DFT results

| formula | symmetry | system | observed | method | result |
|---|---|---|---|---|---|
| trigonal BaMn₂O₈ | P3̄m1 | - | BaMn2O8 (Fddd): density = 3.77 g/cm³ (298 K) | r2SCAN+D3(BJ) | D_calc 3.460 g/cm³; mean distance to the closest neighbouring atom 1.687 angstrom; a-axis lattice constant 6.434 angstrom; unit-cell parameter c 5.023 angstrom; mean Ba-site bond distance (CN = 6) 2.660 angstrom |
| orthorhombic CSe₂ | Pbcn | at 2 GPa | - | HSE06+D3 | D_calc 3.625 g/cm³; mean distance to the closest neighbouring atom 1.684 angstrom; shortest C–X distance (X any atom) 1.684 angstrom |